Calculated properties

* Co4 Ge4 Hf1 Zr1 in #65: LAK (remark: doubtful: it includes the strain energy of another functional's geometry) heat of formation -0.21 eV atom⁻¹
* S4 Sn1 Ti1 in #12: PBE+D3(BJ) heat of formation -0.91 eV atom⁻¹
* LuAgSe2 in P212121: DFT-r2SCAN heat of formation -1.36 eV atom⁻¹
* In6P4SbAs in C222: DFT-r2SCAN heat of formation -0.33 eV atom⁻¹
* NaLaHf2O6 in Imm2: DFT-PBE (remark: doubtful: it includes the strain energy of another functional's geometry) heat of formation -3.20 eV atom⁻¹
* Cu1 Ga1 O8 W2 in #3: DFT-r2SCAN heat of formation -2.02 eV atom⁻¹
* Mo1 Nb1 S4 in #31: DFT-r2SCAN heat of formation -0.83 eV atom⁻¹
* Fe1 P1 Se3 in #148, two-dimensional (2D) nanosheet, 1 layer: PET-OMat-S (machine-learned potential) (remark: doubtful: it includes the strain energy of another functional's geometry) heat of formation -0.15 eV atom⁻¹
* C1 Hf2 N2 Zr1 in #164: DFT-PBE heat of formation -1.53 eV atom⁻¹
* Ti2S3Se in Cm: DFT (LDA) heat of formation -1.31 eV atom⁻¹
* Sn2Ge3 in C2/m: DFT-PBEsol (remark: doubtful: it includes the strain energy of another functional's geometry) heat of formation 0.04 eV atom⁻¹
* zinc metastannate (ZnSnO3) in #12: SCAN heat of formation -1.79 eV atom⁻¹
* Al1 Co3 Fe2 in #164: MACE-MPA-0 (machine-learned potential) heat of formation -0.24 eV atom⁻¹
* Ge2 N4 Sn1 in #122: DFT-PBEsol heat of formation 0.02 eV atom⁻¹
* Ag2 Ni3 Sn2 in #12: DFT-PBE heat of formation 0.05 eV atom⁻¹
* Cd1 Sn1 Te3 in #160: DFT-PBE heat of formation -0.17 eV atom⁻¹